{"compound": "InGaZnO4 (amorphous, quench rate = 270 K/ps)", "system": "O atom (bonded to 1 Ga and 2 Zn; to 1 Ga and 3 Zn without the defect; 3.72 Å from the defect) at interstitial H (charge -1; as a hydroxyl; nearest metals Zn at 2.1 Å, Ga at 2.3 Å, Ga at 2.5 Å, In at 2.9 Å and In at 3.2 Å)", "method": "LAK on r²SCAN geometries", "remark": "such values missed their lab check; a learned potential made the glass; metals trap two of the electrons, and in HSE06 such forms are almost never as stable as charge +1; includes a lasting rearrangement of the glass", "C_Q(¹⁷O) [MHz]": 4.33}